We ran r²SCAN on the cesium copper gold hydride Cs2CuAuH6 (I4/mmm) and found that its n-type DOS effective mass is 2.9 m_e, its Nc at 300 K is 1.2e+20 cm⁻³, its energy of the next conduction band above the lowest one is 0.79 eV, its valence-band hole effective mass is 0.87 m_e, its hole DOS mass mdh is 2.9 m_e and its effective density of states in the valence band at 300 K is 1.2e+20 cm⁻³.
We ran r²SCAN on the copper indium sulfide CuInS2 (Pnma) and found that its n-type DOS effective mass is 0.11 m_e, its Nc at 300 K is 9.5e+17 cm⁻³, its energy of the next conduction band above the lowest one is 1.38 eV, its valence-band hole effective mass is 1.2 m_e, its hole DOS mass mdh is 5.3 m_e and its effective density of states in the valence band at 300 K is 3.1e+20 cm⁻³. In experiments on CuInS2 (roquesite, I-42d), the hole mass is 1.3 m_e (Hall effect).
We ran r²SCAN on Au7P10I (P-62m) and found that its n-type DOS effective mass is 0.47 m_e, its Nc at 300 K is 8.2e+18 cm⁻³, its energy of the next conduction band above the lowest one is 1.13 eV, its valence-band hole effective mass is 0.63 m_e, its hole DOS mass mdh is 1.8 m_e and its effective density of states in the valence band at 300 K is 6.2e+19 cm⁻³.
When the strontium magnesium chromium nitride SrMg2CrN4 (Pmn2_1) is calculated with r²SCAN, the n-type DOS effective mass is 7.0 m_e, the Nc at 300 K is 4.7e+20 cm⁻³, the energy of the next conduction band above the lowest one is 0.00 eV, the valence-band hole effective mass is 2.1 m_e, the hole DOS mass mdh is 2.4 m_e and the effective density of states in the valence band at 300 K is 9.2e+19 cm⁻³.
When the cesium thallium thorium chloride CsTlThCl6 (P-31c) is calculated with r2SCAN+rVV10, the n-type DOS effective mass is 1.4 m_e, the Nc at 300 K is 4e+19 cm⁻³, the energy of the next conduction band above the lowest one is 0.45 eV, the valence-band hole effective mass is 2.4 m_e, the hole DOS mass mdh is 2.0 m_e and the effective density of states in the valence band at 300 K is 7.2e+19 cm⁻³.
When the cobalt manganese oxide CoMn2O4 (P1) is calculated with r2SCAN+U, the n-type DOS effective mass is 11 m_e, the Nc at 300 K is 8.9e+20 cm⁻³, the CB1–CB2 separation within the CBM spin channel is 0.79 eV, the valence-band hole effective mass is 9.1 m_e, the hole DOS mass mdh is 6.5 m_e and the effective density of states in the valence band at 300 K is 4.1e+20 cm⁻³.
When the lutetium yttrium vanadium oxide LuYV2O8 (I-4m2) is calculated with r²SCAN, the n-type DOS effective mass is 1.2 m_e, the Nc at 300 K is 3.4e+19 cm⁻³, the energy of the next conduction band above the lowest one is 0.55 eV, the valence-band hole effective mass is 4.7 m_e, the hole DOS mass mdh is 6.4 m_e and the effective density of states in the valence band at 300 K is 4.1e+20 cm⁻³.
We ran r²SCAN on RbTb2CuS4 (Cmcm) and found that its n-type DOS effective mass is 0.87 m_e, its Nc at 300 K is 2e+19 cm⁻³, its energy of the next conduction band above the lowest one is 0.00 eV, its valence-band hole effective mass is 1.1 m_e, its hole DOS mass mdh is 1.4 m_e and its effective density of states in the valence band at 300 K is 4.1e+19 cm⁻³.
We ran r2SCAN+rVV10 on C16H11N3O2 (P-1) and found that its n-type DOS effective mass is 7.0 m_e, its Nc at 300 K is 4.7e+20 cm⁻³, its energy of the next conduction band above the lowest one is 0.25 eV, its valence-band hole effective mass is 14 m_e, its hole DOS mass mdh is 7.6 m_e and its effective density of states in the valence band at 300 K is 5.2e+20 cm⁻³.
When C2H9N4O5P (P-1) is calculated with r2SCAN+rVV10, the n-type DOS effective mass is 8.9 m_e, the Nc at 300 K is 6.7e+20 cm⁻³, the energy of the next conduction band above the lowest one is 0.13 eV, the valence-band hole effective mass is 7.1 m_e, the hole DOS mass mdh is 10 m_e and the effective density of states in the valence band at 300 K is 8.4e+20 cm⁻³.
We ran r2SCAN+U on CrPO4 (Imma) and found that its n-type DOS effective mass is 6.1 m_e, its Nc at 300 K is 3.8e+20 cm⁻³, its CB1–CB2 separation within the CBM spin channel is 0.00 eV, its valence-band hole effective mass is 7.3 m_e, its hole DOS mass mdh is 7.0 m_e and its effective density of states in the valence band at 300 K is 4.6e+20 cm⁻³.
When K2CeAu2Se4 (C2/m) is calculated with r2SCAN+rVV10, the n-type DOS effective mass is 27 m_e, the Nc at 300 K is 3.6e+21 cm⁻³, the energy of the next conduction band above the lowest one is 0.00 eV, the valence-band hole effective mass is 1.0 m_e, the hole DOS mass mdh is 2.6 m_e and the effective density of states in the valence band at 300 K is 1.1e+20 cm⁻³.
We ran r²SCAN on BaAu2(SO4)4 (C2/m) and found that its n-type DOS effective mass is 18 m_e, its Nc at 300 K is 1.9e+21 cm⁻³, its energy of the next conduction band above the lowest one is 0.05 eV, its valence-band hole effective mass is 8.7 m_e, its hole DOS mass mdh is 12 m_e and its effective density of states in the valence band at 300 K is 1.1e+21 cm⁻³.
When Zn3V4(PO4)6 (P-1) is calculated with r2SCAN+U, the n-type DOS effective mass is 23 m_e, the Nc at 300 K is 2.8e+21 cm⁻³, the CB1–CB2 separation within the CBM spin channel is 0.00 eV, the hole DOS mass mdh is 21 m_e, the effective density of states in the valence band at 300 K is 2.4e+21 cm⁻³ and the VB1–VB2 splitting in the spin channel of the VBM is 0.00 eV.
When C6H16Cl6HfN2S2 (P2_1/c) is calculated with r2SCAN+rVV10, the n-type DOS effective mass is 4.0 m_e, the Nc at 300 K is 2e+20 cm⁻³, the energy of the next conduction band above the lowest one is 0.00 eV, the valence-band hole effective mass is 9.9 m_e, the hole DOS mass mdh is 9.1 m_e and the effective density of states in the valence band at 300 K is 6.9e+20 cm⁻³.
We ran r2SCAN+rVV10 on the potassium indium tin chloride K2InSn2Cl7 (Imm2) and found that its n-type DOS effective mass is 1.3 m_e, its Nc at 300 K is 3.9e+19 cm⁻³, its energy of the next conduction band above the lowest one is 0.26 eV, its valence-band hole effective mass is 0.55 m_e, its hole DOS mass mdh is 1.3 m_e and its effective density of states in the valence band at 300 K is 3.9e+19 cm⁻³.
We ran r²SCAN on the rubidium lithium palladium fluoride Rb3Li2PdF9 (P-3m1) and found that its n-type DOS effective mass is 11 m_e, its Nc at 300 K is 8.6e+20 cm⁻³, its energy of the next conduction band above the lowest one is 0.03 eV, its valence-band hole effective mass is 5.5 m_e, its hole DOS mass mdh is 8.2 m_e and its effective density of states in the valence band at 300 K is 5.9e+20 cm⁻³.
We ran r²SCAN on the rubidium copper palladium fluoride Rb2CuPdF6 (I4/mmm) and found that its n-type DOS effective mass is 4.4 m_e, its Nc at 300 K is 2.3e+20 cm⁻³, its CB1–CB2 separation within the CBM spin channel is 0.15 eV, its valence-band hole effective mass is 1.5 m_e, its hole DOS mass mdh is 2.7 m_e and its effective density of states in the valence band at 300 K is 1.1e+20 cm⁻³.
When WCs2Cl4F2 (C2/m) is calculated with r2SCAN+U+rVV10, the n-type DOS effective mass is 15 m_e, the Nc at 300 K is 1.5e+21 cm⁻³, the CB1–CB2 separation within the CBM spin channel is 0.96 eV, the valence-band hole effective mass is 21 m_e, the hole DOS mass mdh is 14 m_e and the effective density of states in the valence band at 300 K is 1.3e+21 cm⁻³.
When the barium chromium sulfide BaCr2S4 (Pmmn) is calculated with r²SCAN, the n-type DOS effective mass is 5.3 m_e, the Nc at 300 K is 3e+20 cm⁻³, the CB1–CB2 separation within the CBM spin channel is 0.00 eV, the valence-band hole effective mass is 7.9 m_e, the hole DOS mass mdh is 12 m_e and the effective density of states in the valence band at 300 K is 1.1e+21 cm⁻³.
When C19H15FeNO3 (P-1) is calculated with r2SCAN+rVV10, the n-type DOS effective mass is 12 m_e, the Nc at 300 K is 1.1e+21 cm⁻³, the energy of the next conduction band above the lowest one is 0.08 eV, the hole DOS mass mdh is 25 m_e, the effective density of states in the valence band at 300 K is 3.1e+21 cm⁻³ and the E(VB) − E(VB−1) is 0.00 eV.
When Sr2NiPdO5 (Cmc21) is calculated with r2SCAN+U, the n-type DOS effective mass is 3.3 m_e, the Nc at 300 K is 1.5e+20 cm⁻³, the CB1–CB2 separation within the CBM spin channel is 0.26 eV, the valence-band hole effective mass is 3.1 m_e, the hole DOS mass mdh is 3.4 m_e and the effective density of states in the valence band at 300 K is 1.6e+20 cm⁻³.
When the potassium cobalt fluoride KCo2F6 (C2/m) is calculated with r2SCAN+U, the n-type DOS effective mass is 12 m_e, the Nc at 300 K is 1e+21 cm⁻³, the CB1–CB2 separation within the CBM spin channel is 0.00 eV, the valence-band hole effective mass is 9.0 m_e, the hole DOS mass mdh is 12 m_e and the effective density of states in the valence band at 300 K is 1e+21 cm⁻³.
When Sr3Cu2RhO9 (P-3m1) is calculated with r²SCAN, the n-type DOS effective mass is 1.9 m_e, the Nc at 300 K is 6.5e+19 cm⁻³, the CB1–CB2 separation within the CBM spin channel is 0.26 eV, the valence-band hole effective mass is 3.8 m_e, the hole DOS mass mdh is 4.6 m_e and the effective density of states in the valence band at 300 K is 2.5e+20 cm⁻³.